First-principles data

crystal  system  theory  mean Hf-O bond length between it and the substrate before the kick [Å]  mean Hf-Cl bond length between it and the substrate before the kick [Å]  mean Cl-Hf bond length between it and the substrate before the kick [Å]  d_Hf–Cl (intragroup, before kick) [Å]  total Bader charge of the group before recoil [e]  pre-kick Bader charge of the kicked Hf [e]
chlorinated monoclinic HfO<sub>2</sub>(-111) with 2.3 terminal Cl per nm² and 6.9 bridging Cl per nm²  recoil ejection of HfCl from the surface, kick away from the surface along its normal, on HfCl as a whole incl. bridging ligands, 4 Hf-O, 2 Hf-Cl and 2 Cl-Hf anchoring bonds, Hf 2.16 Å below the topmost atom, 1.31 nm² cell, 0 K  DFT-r2SCAN  2.05  2.62  3.00  2.55  1.89  2.54